Computed values

crystal  system  method  remark  bond length F-Ti (to the surface) [Å]  height above the adsorbate-free surface's top heavy atom [Å]
(111)-oriented TiN with O on every N site of the next growth layer and H attached to one of every three such O atoms  F atom (bonded to Ti of the surface) of reacted ClF3 (split into Cl (on Ti), 2 × F (on Ti) and HF (with H from the slab, with no bond to the surface)), coverage 1.08 × 10¹⁴ cm⁻²  r2SCAN+rVV10  an idealized termination; other products may be lower  1.78  2.1